DFT results

Within LDA on r2SCAN+rVV10 geometries, the (21-30)-oriented 180° domain wall in AlN with the wurtzite structure (an IDB* with a kink every 2½ cells, whose step moves those kinks, at +5% biaxial strain across the polar axis) (remark: not checked against measurements) is found to have a DW energy of 222.6 mJ/m² and a Peierls barrier of the domain wall per unit area of 99.1 mJ/m².

Within r2SCAN+rVV10, the (11-20)-oriented 180° domain wall in Al0.833B0.167N with the wurtzite structure (the armchair inversion boundary, one random arrangement of 240 sites) (remark: not checked against measurements) is found to have a DW energy of 332 mJ/m² and a mean E_b for domain wall motion by one step, wall kept flat of 284 mJ/m².

a 180° wall with an (010) wall plane in the polar o-phase (Pca2_1) of Hf0.5Zr0.5O2 (with the tetragonal pattern reversed and the polar layers in register, which is locally Pbca, cations ordered in planes that alternate along c, at +1% biaxial strain across the polar axis) was studied in DFT-PBEsol (remark: not checked against measurements), where its DW energy equals -5 mJ/m², its coherent wall-motion barrier per step with O passing through the cation plane equals 216.0 mJ/m² and its ΔP_wall, oxygen crossing the cation plane equals 136.3 μC/cm2.

the (11-20)-oriented 180° domain wall in AgI with the wurtzite structure (the armchair inversion boundary) was studied in r2SCAN+rVV10 (remark: not checked against measurements; a lower form on the path isn't counted), where its DW energy equals -4.2 mJ/m², its Peierls barrier of the domain wall per unit area equals 25.2 mJ/m² and its field needed to eliminate the energy barrier to moving the whole wall at 0 K equals 18 MV/cm.